bare TiN(100), one impact of a neutral 25 eV Cl atom, incident along the normal, on a line that passes 1.08 Å from N at the top and 1.12 Å from Ti 0.2 Å below the top, slab at 0 K; r2SCAN molecular dynamics (remark: one trajectory, not a mean); greatest depth of the Cl (below the host's highest atom, negative above it) -0.45 Å; closest approach of the projectile to any N atom 1.74 Å; closest approach of the projectile to any Ti atom 1.57 Å